Simulation summary

We ran PET-MAD-S 1.6 (machine-learned potential) on orthorhombic ordered GaP$_{0.8}$Sb$_{0.2}$ in No. 44 (-0.5% biaxial strain in the (100) plane) and found that its atomic volume is 22 A^3/atom.
When cubic MgRh$_{2}$In in No. 225 is calculated with r2SCAN+SOC, the atomic volume is 16 A^3/atom.